Simulation summary

Within ωB97M-V/SMD//B3LYP-D4, the first transition state in the aqueous cleavage of the Si-N bond of Si(NH2)(OH)2-NHSiH3 (a cluster model of silicon nitride) by HF with H3O⁺ (3 further explicit waters, etchant at 1 mol/L, its parts already together, associative path; at this point: Si-F forms) is found to have a Wiberg bond index of the Si–N bond to the leaving group of 0.84, an intrinsic atomic orbital partial charge on the central silicon atom of 1.87 e, an IAO partial charge of the leaving nitrogen atom of -1.19 e and a Wiberg index of the developing Si···F bond of 0.10.

Within r2SCAN ΔSCF, an In atom (with a share of the trapped electrons; neighbours O at 2.15, 2.22 and 2.49 Å; nearest metal Zn at 2.96 Å; 3.93 Å from the defect) at interstitial H (charge -1; as a hydroxyl; nearest metals Zn at 2.4 Å, Zn at 2.4 Å, Zn at 2.6 Å, In at 2.6 Å and In at 2.7 Å) in amorphous In-Ga-Zn-O (In:Ga:Zn = 3:1:2) (remark: not checked against measurements; a learned potential made the glass; it may ionize in a larger cell; metals trap two of the electrons, and in HSE06 such forms are almost never as stable as charge +1; without the cell's charged background, about 0.2 eV higher per unit of positive charge) is found to have an In 3d core-level shift (CLS) from the mean In binding energy in the pristine film of -0.84 eV.

the ionizing electron–Ru(C2H4) collision yielding C2H4⁺ + Ru + 2e in the gas phase was studied in ωB97M-V//ωB97X-D3(BJ) (remark: not checked against measurements; an atom's spin-orbit lowering may be too small), where its thermodynamic threshold energy at 0 K equals 11.79 eV.

Within PBEsol, the exchange of a solute Co atom with a neighboring Al vacancy in cubic Al (space group Fm-3m, #225) (jump vector (0, 0.5, 0.5) in fractional coordinates, jump length 2.83 Å) (remark: not checked against measurements) is found to have an energy barrier Eb of 1.36 eV.